Within r²SCAN, Ni₄PdPt₄ [I4/mmm] is found to have a nearest neighbours (Ni–Ni) of 2.47 Å, a nearest neighbours (Ni–Pt) of 2.62 Å and a nearest neighbours (Pd–Pt) of 2.72 Å. Within r2SCAN+rVV10, inverse perovskite La₃InN is found to have a nearest neighbours (La–N) of 2.56 Å and a nearest neighbours (La–In) of 3.62 Å.